First-principles data

According to AM05, Cd6SnO8 (Fm-3m, #225) has an atomic volume of 13.8 Å³/atom.

At the r²SCAN level, Ti3CoS6 (R-3, #148) shows a unit-cell parameter a of 5.851 angstrom and a cell parameter along the c axis of 16.70 angstrom.

At the r2SCAN+SOC level, Ba2Y2Bi2S (I4/mmm, #139) (remark: doubtful: it includes the strain energy of another functional's geometry) shows a formation energy of -1.38 eV per atom.

According to r2SCAN+rVV10, a neutral missing iodine atom (site 1 of 2) in LaI2 (Cm, #8) (supercell size: 36 atoms) has a mean density of states in a window of roughly ±0.4 eV centred on EF of 0.848 states/eV per atom.

At the HSE level, substitutional molybdenum on the titanium site in TiIrRhIn (I-4m2, #119) (1-in-8 replacement) shows a ΔE_sub of 2.81 eV.

At the GGA-PBEsol level, the CuGeSiP3(010) surface (Cm, #8) (7.5-Å-thick slab) shows a surface energy per unit area of 0.89 J m⁻².

According to AM05, HfTi2Ga2 (P4/mbm) has a mean density of states in a window of roughly ±0.4 eV centred on EF of 0.991 states/eV per atom.

At the vdW-DF2 level, a thin film exposing the (101) face of Pd4Si (about 9 Å thick, with gold in place of the outermost palladium) shows a mean density of states in a window of roughly ±0.2 eV centred on EF of 0.383 states/eV per atom.

According to r2SCAN+D3(BJ), substitutional tellurium on the phosphorus site in MgP2H10O10 (P-1, #2) (1-in-4 replacement) has an average distance from the dopant site to its 3 nearest neighbors of 1.884 angstrom and a ΔV/V (per-atom volumes) of 5.698 %.

At the HISS level, La2CuGa4Al3 (C222, #21) shows a mean density of states in a window of roughly ±0.4 eV centred on EF of 0.217 states/eV per atom.

According to GGA-PBEsol, the KLi2LuSb2(11-20) surface (P-3m1, #164) (11.5-Å-thick slab) has a theoretical Eg^dir of 0.971 eV.

At the GGA-PBEsol level, the Sc5Sb4Te(001) surface (I4/m, #87) (8.7-Å-thick slab) shows a work function of 3.91 eV.

At the r²SCAN level, CaY2Se4 (Imma, #74) shows a hole eff. mass (directional harmonic avg.) of 0.695 m_e.

At the r²SCAN level, TiWRu3Ni3 (P-4m2, #115) shows a mean density of states in a window of roughly ±0.4 eV centred on EF of 0.807 states/eV per atom.

According to HSE06+D3(BJ), neutral molybdenum on the vanadium site (site 1 of 2) in V2WMoS8 (P3m1, #156) (supercell size: 36 atoms) has a mean density of states in a window of roughly ±0.4 eV centred on EF of 0.081 states/eV per atom, a spin polarization near the Fermi level of -52.76 %, a net magnetic moment of the simulation cell (spin only) of 4.964 Bohr magnetons and a largest on-site spin moment of 1.076 Bohr magnetons.

At the GGA-PBEsol level, Ag4CuS2 (R-3m) shows a theoretical VBM–CBM gap of 0.00 eV.